DFT results

| compound | case | method | remark | E$_{m}$(ΔV/V$_{0}$ = -1.5%, hydrostatic strain) [eV] | E$_{m}$(ΔV/V$_{0}$ = +1.5%, hydrostatic strain) [eV] | migration energy at -2% biaxial strain in the (001) plane for the most favorable orientation [eV] | migration energy at +2% biaxial strain in the (001) plane for the most favorable orientation [eV] | E$_{m}$ under [110] uniaxial stress at -1% strain (most favourable orientation) [eV] | E$_{m}$ under [110] uniaxial stress at +1% strain (most favourable orientation) [eV] |
|---|---|---|---|---|---|---|---|---|---|
| cadmium telluride | tellurium-vacancy-assisted migration of tellurium-site phosphorus, path: the lowest for long-range travel, charge +1 | DFT (r2SCAN) | not checked against measurements | 1.662 | 1.869 | 1.418 | 1.723 | 1.673 | 1.756 |
| diamond (carbon) | carbon-vacancy-assisted migration of carbon-site sulfur, path: the lowest for long-range travel, charge 0 | DFT (r2SCAN) | a rival form or path lies close; this method missed its lab check | 8.110 | 7.673 | 7.757 | 6.997 | 7.793 | 7.760 |